When t-phase ZrO2 (space group P42/nmc) with 12.5 cation% La and 12.5 cation% Nb (zero external stress, random alloy modelled by one Zr24La4Nb4O64 SQS) is calculated with HSE06 (remark: not checked against measurements; the tetragonal cell is distorted, and is tetragonal only on average), the direction-averaged optical permittivity is 4.73. When the reaction O-AlMe2* + H2O + H2O → O-AlMe(OH)* + CH4 + H2O (co-reactant's ligand exchange; following O-H* + AlMe3 → O-AlMe2* + CH4; the grafted Al is bonded to one O and one OH of the surface) on SiO2(101) surface (α-cristobalite) bearing 4.9 OH/nm² as single silanols (cell cross-section 1.63 nm² parallel to the surface) is calculated with RPBE//r²SCAN+rVV10 (remark: not checked against measurements; other bonds change too), the co-adsorption energy of the two molecules in the initial state, with negative values meaning binding is -0.57 eV. When the gas-phase abstraction Ir(MeCp)(chd) + H → Ir(cyclo[CH2CHCHCHCHCH])(MeCp) + H2 (chd: 1,3-cyclohexadiene) is calculated with ωB97X-D3(BJ), the partial atomic charge (Hirshfeld) on Ir in product 1 is 0.15 e, the internuclear distance R(H–H) of the bond created in the second product is 0.76 angstrom and the bond order (Mayer) of the H-H bond created in the second product is 1.00. We ran r²SCAN ΔSCF on r²SCAN+rVV10 geometries on a C atom (in C6H10; bonded to 2 C, and to N of the surface) of reacted 3-hexyne (inserted into a surface Si-N bond) on a-Si3N4 with 4.3 NH2/nm² and 4.3 NH/nm² (surface coverage 0.86 nm⁻²) (remark: not checked against measurements; one small patch, and a learned potential made the glass; the surface is metastable, as it has a lower form; other products may be lower) and found that its core-level C 1s binding-energy shift (relative to C bonded to 2 C in gaseous hexyne) is -0.61 eV, its initial-state part of the C 1s shift (relative to C bonded to 2 C in gaseous hexyne) is 0.96 eV and its final-state (screening) part of the C 1s shift (relative to C bonded to 2 C in gaseous hexyne) is -1.57 eV. When the Cu(110) surface carrying 5.6 adsorbed iodine atoms per nm², with no termination before adsorption (simulation cell with a 0.72 nm² cross-section parallel to the surface) is calculated with r²SCAN+rVV10 (remark: from a provisional projection), the pre-modification mean ICOHP of the Cu-Cu back bonds that survive, at surface Cu that becomes bonded to 2 added I is -0.93 eV and the mean ICOHP per intact Cu–Cu back bond in the modified surface, surface Cu carrying 2 added I is -0.85 eV. When the reaction 54 TiAl(s) + Ti(N(CH3)2)4(g) → 27 TiAl2(s) + 4 Ti2N(s) + 12 TiH2(s) + 8 TiC(s) is calculated with r²SCAN+rVV10//rev-vdW-DF2 (remark: this method missed its lab check, putting depositions too far uphill), the electronic reaction energy ΔE_r is -38.40 eV, the Gibbs free energy change at 200 °C for gaseous reactants and products each at 1 bar is -36.69 eV, the Gibbs free energy change at 300 °C for gaseous reactants and products each at 1 bar is -35.93 eV and the Gibbs free energy change at 400 °C for gaseous reactants and products each at 1 bar is -35.21 eV. When the gas-phase reaction BH2N(CH3)2 → BH2NCH3 + CH3 is calculated with a collision-limit estimate on ωB97M-V//PBE0-D3(BJ) with Lindemann falloff (remark: not checked against measurements), the upper bound on the rate constant as log10(k/s⁻¹), 300 °C, 100 Pa N2 is -13.8. When interstitial H in monoclinic HfO2 in P21/c (charge -1, no free-carrier scattering, 1e20 defects/cm³, axes a < b < c) is calculated with PBEsol (partly with r²SCAN force constants) + T-matrix and Boltzmann transport (remark: the same calculation in r2SCAN missed its lab check on dopants that give free carriers; the defect's scattering is probably a little low; the host's anharmonic force constants fit less well than usual), the lattice thermal conductivity along the a axis at 300 K is 11.4 W/(m·K), the κ_L along b at 300 K is 13.1 W/(m·K) and the lattice thermal conductivity perpendicular to the ab plane at 300 K is 9.88 W/(m·K). When the gas-phase reaction In(vinyl)3 → InH(vinyl)2 + C2H2 is calculated with r²SCAN-D4//PBE0-D3(BJ) (remark: not checked against measurements), the 298 K reaction enthalpy is 164.4 kJ mol⁻¹. We ran r2SCAN on the polar Pca2₁ phase of ZrO2 with 6.25 cat.% Sc and compensating vacancies on 1.56% of O sites (lattice-matched to the polar phase's (001) plane under 0% biaxial strain, own minimum-energy orientation, cation disorder from a single Zr30Sc2O63 SQS) (remark: not checked against measurements) and found that its shortest edge length of the pseudo-cubic unit cell is 5.071 angstrom, its intermediate axis length of the pseudocubic unit cell is 5.107 angstrom and its longest edge of the pseudocubic cell is 5.276 angstrom. When the aqueous cleavage of the Si-N bond of Si(NHSiH3)3-NH2 (a cluster model of silicon nitride) by H2O2 (keeping its O-O bond) (extra explicit waters: 3, etchant: 1 M, mechanism: associative) is calculated with r²SCAN-D4/SMD//B3LYP-D4 (remark: this method missed its lab check; ωB97M-V's Si-N barriers are far below those from measured etch rates), the Gibbs free energy barrier at 25 °C (largest rise from the reactants or any preceding minimum) is 44.2 kJ mol⁻¹ and the common logarithm of the transition-state theory (TST) rate per bond per second in 1 molar etchant at 25 °C is 5.0. When the aqueous cleavage of the In-O bond of In(OH)2(H2O)-OSn(OH)3 (a cluster model of an oxide of In, Ga, Zn or Sn, such as IGZO or ITO) by OH⁻ (3 additional explicit water molecules, 1 M etchant, hydrolysis) is calculated with ωB97M-V/SMD//B3LYP-D4 (remark: this method missed its lab check; includes the metal's uptake of water; the metal may hold too few waters; forms with a further bridge, which can be much lower, were left out), the ΔE_el(separated reactants → reactant complex) is -218.5 kJ mol⁻¹, the electronic energy change from isolated reactants to the transition state for indium–oxygen bond cleavage is -169.3 kJ mol⁻¹ and the electronic energy of the product complex relative to the isolated reactants is -179.0 kJ mol⁻¹. When a surface Al atom (bonded to 9 Al, and to Hf of the adsorbate; 0.1 Å below the adsorbate-free surface's top heavy atom; one of 3 alike) beside the adsorbed product of the step Hf(NMe2)4 → Hf(NMe2)3* + NMe2* on bare Al(111) (coverage 0.91 per nm²) is calculated with RPBE ΔSCF on r²SCAN+rVV10 geometries (remark: its lab check passed, but had no case like this; the product may have lower forms), the Al 2p3/2 binding energy (referenced to the Fermi level, calibrated to one measured line) is 72.42 eV and the aluminum 2p3/2 core-electron binding energy shift (ΔCEBE) from the same level in the substrate is -0.22 eV. We ran r²SCAN+rVV10 on Y-substituted wurtzite AlN (8.33% cation-site substitution) ((0001) film, -1% epitaxial strain, one Al44Y4N48 SQS supercell) (remark: not checked against measurements) and found that its c-axis longitudinal acoustic velocity with piezoelectric stiffening is 10.29 km s⁻¹. We ran optB88-vdW//rev-vdW-DF2 on the reaction CHNH2* → NH2* + CH* on Si-terminated IrSi(011) (axes b < a < c) (remark: the same calculation in rev-vdW-DF2 missed its lab check) and found that its forward activation barrier from the adsorbed reactant is 0.43 eV. We ran HSE06-D3(BJ)//r²SCAN+rVV10 on the reaction SiH3Cl(g) → SiH3* + Cl* (dissociative adsorption; SiH3 goes to the C atom and Cl to the Si atom) at an atom of a step's edge and the lower terrace's nearest (bare C and bare Si) on stepped (0001) surface of 4H-SiC (bilayer step height), all other surface sites capped by H (cell cross-section 2.62 nm² parallel to the surface) (remark: not checked against measurements) and found that its E_ads of the unreacted molecule (negative = bound) is -0.42 eV and its energy change on going from the separated reactants to the product is -3.46 eV. When the initial uptake of tricarbonyl(trimethylenemethane)ruthenium after the inhibitor (dimethylamino)trimethylsilane (100 Pa; a full layer wherever it stays) on pair of bare Ru(0001) and, as its reference, amorphous SiO2 with 4.1 OH/nm² (at 10 Pa precursor) is calculated with transition-state theory on rev-vdW-DF2//r²SCAN+rVV10 (no better than guessing on published processes) (remark: this method missed its lab check on sticking probabilities; first steps on ideal surfaces, not a film's selectivity; one patch of a glass that a learned potential made; the limits are for a further step that takes 1 s or no time; the reference surface relaxed to a lower form; the slab has a lower form; this approach missed its lab check on selectivity; uptake on Ru(0001) is rough; uptake on SiO2 is rough), the lower bound on the orders of magnitude by which uptake is faster on Ru(0001) than on SiO2 at 150 °C is 17.7, the lower bound on the orders of magnitude by which uptake is faster on Ru(0001) than on SiO2 at 250 °C is 14.3, the upper bound for the uptake rate on Ru(0001) relative to that on SiO2, as log10, at 150 °C is 22.9 and the upper bound for the uptake rate on Ru(0001) relative to that on SiO2, as log10, at 250 °C is 19.8. When Rh5Ga2As in Pbam (r2SCAN structure, axes c < a < b) is calculated with r²SCAN + Boltzmann transport with a constant mean free path (remark: this method missed its lab check; the bands' parts of the mean Hall coefficient nearly cancel, so unequal scattering could change even its sign), the 295 K ordinary Hall coeff. (low field, B along a, − for electrons, + for holes) is 0.693 ×10⁻¹⁰ m³/C, the weak-field ordinary Hall coefficient at 295 K with the magnetic field along the b axis is 0.420 ×10⁻¹⁰ m³/C, the R_H (ordinary, B → 0, B ∥ c, T = 295 K, negative if electron-like) is 0.981 ×10⁻¹⁰ m³/C and the ordinary ⟨R_H⟩ (295 K, B → 0, orientation average) is 0.698 ×10⁻¹⁰ m³/C. When the reaction Ru(dmbd)(CO)3* → Ru(CH3C(CH)C(CH2)CH3)(CO)3* + H* on Ru(10-11) (dmbd: 2,3-dimethylbutadiene) is calculated with r²SCAN+rVV10//rev-vdW-DF2 (remark: the same calculation in rev-vdW-DF2 missed its lab check; it probably has a faster way to split), the forward activation barrier from the adsorbed reactant is 0.32 eV and the transition-state level on the energy profile, with the gas-phase reactant as zero is -4.85 eV. We ran RPBE//rev-vdW-DF2 on N2 on N-terminated ε-TaN(10-11) (remark: the same calculation in rev-vdW-DF2 missed its lab check) and found that its surface binding energy of the adsorbate, E_b (negative if bound) is -0.93 eV and its formation energy with NH3(g) and H2(g) as reference states is 0.68 eV. We ran r²SCAN+rVV10 on the etch step (*Ge)(*GeH)(*Si)Si(OH) + HF(g) + H2O(g) → (*GeH)(*Si)SiF(OH) + *GeH + H2O(g) (HF breaking the Si-Ge back bond, with H2O as the proton's relay) on Si0.5Ge0.5(100), with OH on each dimer's Si and H on its Ge, on alternate sides of the row (at the Si that starts bonded to O at 1.66, Si at 2.36, Ge at 2.39 and Ge at 2.47 Å, whose 2.39 Å bond breaks, 1.22 nm² cell) (remark: one random arrangement of the alloy) and found that its Si-F distance at the transition state (a bond that the reaction forms) is 2.98 Å, its O-H distance at the transition state (a bond that the reaction forms) is 1.09 Å, its Ge-H distance at the transition state (a bond that the reaction forms) is 1.72 Å, its scissile F–H bond length in the transition structure is 1.30 angstrom, its scissile O–H bond length in the transition structure is 1.59 angstrom and its scissile Si–Ge bond length in the transition structure is 2.70 angstrom. We ran transition-state theory on rev-vdW-DF2//r²SCAN+rVV10 on the reaction SiH3Cl(g) → SiH3* + Cl* (dissociative adsorption) at two bonded surface atoms (bare Si and bare Si) on Si(110) surface with its remaining dangling bonds terminated by H (cell cross-section 1.25 nm² parallel to the surface) (remark: r2SCAN+rVV10 missed its lab check on barriers) and found that its log10 k_ads→TS (k in s⁻¹) at 800 °C is 11.0 and its log10 k_ads→TS (k in s⁻¹) at 1000 °C is 11.1. When a 5-atom Mo cluster on monolayer MoSe2 (lowest form found, unreacted with the surface) is calculated with r²SCAN+rVV10 (remark: this method missed its lab check; rests on an intact structure that is metastable against reacting with the surface), the ΔE for detaching one adatom to infinite separation on the surface is 3.19 eV and the fragmentation energy into adsorbed clusters of 3 and 2 atoms is 4.15 eV. We ran optB88-vdW//rev-vdW-DF2 on the reaction CH3CH2CH* → CH3CH2C* + H* on Al-terminated γ-TiAl(110) (remark: the same calculation in rev-vdW-DF2 missed its lab check) and found that its forward activation barrier from the adsorbed reactant is 0.45 eV. We ran PBEsol on P21/c monoclinic HfO2 with 6.25% Gd and 3.12% Si cation-site substitution and 1.56% compensating O-site vacancies (zero external stress, random alloy modelled by one Hf29Gd2SiO63 SQS) (remark: not checked against measurements) and found that its direction-averaged optical permittivity is 4.83. We ran harmonic transition-state theory on rev-vdW-DF2 on the loss of one N atom from adsorbed NHN to the Ir(211) surface, leaving NH* and N* (remark: this method missed its lab check on barriers) and found that its log10 k_fwd (s⁻¹) at 200 °C is 6.3, its log10 k_fwd (s⁻¹) at 300 °C is 7.4, its log10 k_fwd (s⁻¹) at 400 °C is 8.1 and its common logarithm of the rate constant of the back reaction in s⁻¹ per site, at 300 °C and unit coverages is -2.8. When Si substituting for Al at the Σ3 (112)[1-10] symmetric tilt grain boundary in L12 Al3Sc (number of solute atoms per unit GB area = 1.22 nm⁻²) is calculated with PBEsol + Landauer transport (remark: the same calculation in r2SCAN missed its lab check on pure metals' clean boundaries; may not be converged), the additional specific resistance due to the solute is -0.030 fΩ m², the RA product is 1.70 fΩ m², the mean electron reflection probability is 49.0 % and the area-normalised Landauer conductance, G/A is 0.2878 ×10¹⁵ S/m². We ran ωB97M-V//ωB97X-D3(BJ) on the dissociative (e,2e) reaction of gas-phase PtBr3 leading to neutral PtBr2 and the Br⁺ ion (remark: not checked against measurements) and found that its thermochemical threshold E_th(0 K) is 13.16 eV. We ran r²SCAN on r²SCAN+rVV10 geometries on an F atom (in C4F3; bonded to C; one of 3 alike) of reacted hexafluorobutadiene (split into 3 × F (on W) and C4F3 (on W)) on adsorbate-free W(110) (surface coverage 0.88 nm⁻²) (remark: other products may be lower) and found that its ground-state Bader charge of F is -0.67 e, its Bader charge on F in the core-hole state, including the charge of the hole is 0.01 e, its Bader electrons gained by the adsorbate upon core-hole creation (overestimates the charge transfer) is 0.71 and its max–min spread in initial-state F 1s chemical shifts among like atoms is 0.37 eV. When an In atom (neighbours O at 2.13, 2.13, 2.14, 2.27 and 2.29 Å; nearest metal In at 2.98 Å; 2.21 Å from the defect) at an O vacancy (charge +1; the missing O was bonded to 2 In and 2 Zn; nearest metals In at 2.0 Å, Zn at 2.1 Å, In at 2.2 Å, Zn at 2.9 Å and Zn at 3.5 Å) in amorphous indium zinc oxide with an atomic In:Zn ratio of 1:2 is calculated with r2SCAN (remark: not checked against measurements; a learned potential made the glass; it may ionize in a larger cell; this method's Ga and In couplings were 30 to 70% too small in two measured radicals; the isotropic part lacks core polarization; this form is never the stable one in HSE06), the A_iso(¹¹⁵In) is 905 MHz, the ¹¹⁵In HFCC (smallest-magnitude principal component) is 879 MHz, the A_mid(¹¹⁵In) (hyperfine principal value of intermediate magnitude) is 879 MHz and the A_max(¹¹⁵In) (hyperfine principal value of largest magnitude) is 958 MHz. We ran HSE06 on nitrogen substituting for oxygen in amorphous InGaZnO4 with a low density of 4.75 g/cm³ (fourfold oxygen site, bonds of 1.84 and 2.02 Å to Ga, 2.25 Å to In and 2.35 Å to Zn before defect formation) (remark: a learned potential made the glass; not checked against measurements, and a related check on crystals missed; the RPA puts such levels lower in energy; one site in one model) and found that its E_c − ε(+1/-1) is 0.92 eV. We ran RPBE//r²SCAN+rVV10 on the reaction Y(hfac)3* + 3 H* (on O) → Y vacancy holding 3 H + Y(hfac)3(g) at a top Y atom (originally bonded to 5 O) on bare bixbyite Y2O3(111) (1.94 nm² cell) (remark: not checked against measurements; a state may be metastable) and found that its energy cost of releasing the etch product from the surface into the gas phase is 1.14 eV.